Computed values

Task: estimate the the RPA on a reaction (on r2SCAN's orbitals) result for CdCa2P2 (Cmc21).
Answer: RPA energy released on O2 uptake 9.09 eV per molecule